α-GeTe (space group R3m) (+2.4% biaxial strain in the (0001) plane, other dimensions held) was studied in GGA-PBEsol, where its energy relative to the unstrained cell equals 11.19 meV/atom and its mean in-plane stress, positive in tension equals 2.675 GPa.
InAlN2 (space group P3m1) (-0.8% biaxial strain in the (0001) plane) was studied in AM05, where its energy relative to the unstrained cell equals 1.649 meV/atom and its mean in-plane stress, positive in tension equals -2.573 GPa.
TiSb2 (space group I4/mcm) (+1.5% biaxial strain in the (001) plane) was studied in r²SCAN, where its energy relative to the unstrained cell equals 5.715 meV/atom and its mean in-plane stress, positive in tension equals 2.684 GPa.
B2 RuTi (space group Pm-3m) ((110) biaxial strain, ε = +2%) was studied in PET-OMat-S (machine-learned potential), where its energy relative to the unstrained cell equals 12.67 meV/atom and its mean in-plane stress, positive in tension equals 6.677 GPa.
Au (space group Fm-3m) (-1% biaxial strain in the (001) plane) was studied in r²SCAN (remark: doubtful), where its energy relative to the unstrained cell equals -0.001 meV/atom.
fcc iridium (space group Fm-3m) (+1.2% uniaxial deformation along [001]) was studied in GFN1-xTB (tight binding), where its energy relative to the unstrained cell equals 2.190 meV/atom and its uniaxial stress, positive in tension equals 3.308 GPa.
ZrSiC2 (space group P3m1) ((0001) biaxial strain, ε = -4.5%) was studied in r²SCAN, where its energy relative to the unstrained cell equals 47.21 meV/atom and its mean in-plane stress, positive in tension equals -13.56 GPa.
Within CHGNet 0.3.0+D3(BJ) (machine-learned potential), beryllium telluride (space group F-43m) (-1% uniaxial deformation along [111]) is found to have an energy relative to the unstrained cell of 0.730 meV/atom and a uniaxial stress, positive in tension of -0.958 GPa.
rhombohedral elemental antimony (space group R-3m) ((10-10) biaxial strain, ε = -1.5%) was studied in PET-MAD-S 1.6 (machine-learned potential), where its energy relative to the unstrained cell equals 2.401 meV/atom and its mean in-plane stress, positive in tension equals -0.840 GPa.
Within PET-OMat-S (machine-learned potential), CsCl-type LiAg (space group Pm-3m) (+1% biaxial strain in the (110) plane) is found to have an energy relative to the unstrained cell of 0.716 meV/atom and a mean in-plane stress, positive in tension of 0.702 GPa.
wurtzite AlN (space group P63mc) (+1% biaxial strain in the (0001) plane) was studied in PET-OMAD-S (machine-learned potential), where its energy relative to the unstrained cell equals 2.835 meV/atom and its mean in-plane stress, positive in tension equals 4.226 GPa.
Within PET-OMat-S (machine-learned potential), dolomite (MgCaC2O6) ((0001) biaxial strain, ε = -1%) is found to have an energy relative to the unstrained cell of 1.411 meV/atom and a mean in-plane stress, positive in tension of -2.025 GPa.
Within Tersoff (force field), zinc-blende gallium monoarsenide (space group F-43m) ((001) biaxial strain, ε = +3%) is found to have an energy relative to the unstrained cell of 15.80 meV/atom and a mean in-plane stress, positive in tension of 3.569 GPa.
Within PET-OMat-S (machine-learned potential), 3C-SiC (space group F-43m) (+2% uniaxial strain along [110], other dimensions held) is found to have an energy relative to the unstrained cell of 5.896 meV/atom and a uniaxial stress, positive in tension of 8.974 GPa.
fcc copper ((001) biaxial strain, ε = -0.8%) was studied in MACE-MPA-0 (machine-learned potential), where its energy relative to the unstrained cell equals 0.512 meV/atom and its mean in-plane stress, positive in tension equals -0.882 GPa.
PtZrGe (space group F-43m) ((111) biaxial strain, ε = -2%) was studied in MACE-MPA-0 (machine-learned potential), where its energy relative to the unstrained cell equals 14.01 meV/atom and its mean in-plane stress, positive in tension equals -5.744 GPa.
Within r²SCAN, hcp Ag (space group P63/mmc) (+1% biaxial strain in the (0001) plane, other dimensions held) (remark: doubtful) is found to have an energy relative to the unstrained cell of 2.350 meV/atom.
Within PET-OMAD-S (machine-learned potential), PtS (space group P42/mmc) (+3% uniaxial strain along [001], other dimensions held) is found to have an energy relative to the unstrained cell of 13.27 meV/atom and a uniaxial stress, positive in tension of 7.430 GPa.
Within r²SCAN, Hf2Ge (space group I4/mcm) ((001) biaxial strain, ε = -1.2%) is found to have an energy relative to the unstrained cell of 5.499 meV/atom and a mean in-plane stress, positive in tension of -3.898 GPa.
body-centered tetragonal indium metal ((110) biaxial strain, ε = +1.5%) was studied in GGA-PBEsol (remark: doubtful), where its energy relative to the unstrained cell equals 0.445 meV/atom.
Within PET-MAD-S 1.6 (machine-learned potential), hexagonal tantalum diboride (-3.6% uniaxial deformation along [11-20]) is found to have an energy relative to the unstrained cell of 17.10 meV/atom and a uniaxial stress, positive in tension of -16.78 GPa.
Within PET-MAD-S 1.6 (machine-learned potential), fluorite-type LaH2 (space group Fm-3m) (+1% biaxial strain in the (001) plane, other dimensions held) is found to have an energy relative to the unstrained cell of 1.018 meV/atom and a mean in-plane stress, positive in tension of 1.083 GPa.
B2NP (space group P-4m2) (+1.5% uniaxial deformation along [001]) was studied in GFN1-xTB (tight binding), where its energy relative to the unstrained cell equals 2.435 meV/atom and its uniaxial stress, positive in tension equals 5.899 GPa.
delafossite CuRhO2 (space group R-3m) (+1.6% biaxial strain in the (0001) plane) was studied in r²SCAN, where its energy relative to the unstrained cell equals 3.868 meV/atom and its mean in-plane stress, positive in tension equals 3.546 GPa.
ordered Sn0.5Ge0.5S0.5Se0.5 (space group R3m) ((0001) biaxial strain, ε = +1.5%) was studied in RPBE, where its energy relative to the unstrained cell equals 3.050 meV/atom and its mean in-plane stress, positive in tension equals 1.049 GPa.
Within PET-MAD-S 1.6 (machine-learned potential), rock-salt sodium bromide (-1.5% equibiaxial strain in (110), other strain components zero) is found to have an energy relative to the unstrained cell of 2.046 meV/atom and a mean in-plane stress, positive in tension of -0.852 GPa.
L12 Ag3Mg (space group Pm-3m) (-2.4% equibiaxial strain in (001), other strain components zero) was studied in EAM (force field), where its energy relative to the unstrained cell equals 12.55 meV/atom and its mean in-plane stress, positive in tension equals -5.009 GPa.
Within r²SCAN, GaCaSiH (space group P3m1) ((0001) biaxial strain, ε = +3%) is found to have an energy relative to the unstrained cell of 17.36 meV/atom and a mean in-plane stress, positive in tension of 5.168 GPa.
HfSiC2 (space group P3m1) (-2.4% uniaxial deformation along [1-100]) was studied in SevenNet-0 (machine-learned potential), where its energy relative to the unstrained cell equals 5.198 meV/atom and its uniaxial stress, positive in tension equals -5.320 GPa.
CrB-type NbB (space group Cmcm) (+1.12% shear strain between [010] and [001]) was studied in PET-OMat-S (machine-learned potential), where its energy relative to the unstrained cell equals 0.751 meV/atom and its shear stress equals 1.878 GPa.
Within GFN1-xTB (tight binding), carbon (space group R-3m) ((0001) biaxial strain, ε = -2.4%) is found to have an energy relative to the unstrained cell of 49.62 meV/atom and a mean in-plane stress, positive in tension of -40.65 GPa.
α-quartz SiO2 (space group P3121) (+2.4% uniaxial strain along [0001]) was studied in GGA-PBEsol, where its energy relative to the unstrained cell equals 1.684 meV/atom and its uniaxial stress, positive in tension equals 2.050 GPa.